Computed values

compound & symmetry & theory & imaginary part of the dielectric constant due to interband transitions at 3 eV & imaginary part of the dielectric constant due to interband transitions at 5 eV \\
\hline
CaCu2Al3 & Cmcm & r2SCAN & 16 & 5.1 \\